Calculated properties

Formula, Space group, Case, Method, Remark, Formation enthalpy [eV/atom]
Ru3Ni2Si10, Immm, -, DFT-PBE, -, -0.33
In4Se3, "Pnnm, orthorhombic", -, DFT (LDA), -, -0.40
LuAlTa2O8, "Immm, orthorhombic", -, PW91, doubtful: it includes the strain energy of another functional's geometry, -3.03
InGa5P5As, "P3m1, trigonal", -, SevenNet-0+D3(BJ) (machine-learned potential), -, -0.33
SnPb3Te4, Pm-3m, -, r²SCAN+rVV10, -, -0.44
Sc5InN6, C2/m, -, DFT-PBE, -, -1.52
PdPtSi2, "Pmc21, orthorhombic", -, DFT (LDA), -, -0.68
WGeSi, "Cmcm, orthorhombic", -, DFT-PBE, -, -0.10
ordered Hf0.6Zr0.4C, "R-3m, rhombohedral", -, DFT (LDA), doubtful: it includes the strain energy of another functional's geometry, -0.99
Na4TeSeO6, P3, -, MACE-MPA-0+D3(BJ) (machine-learned potential), -, -1.65
ordered LaNi2Si0.5Ge1.5, "Amm2, orthorhombic", -, LAK, doubtful: it includes the strain energy of another functional's geometry, -0.62
ordered In0.5Ga0.5Se, -, two-dimensional structure, DFT-PBEsol, -, -0.43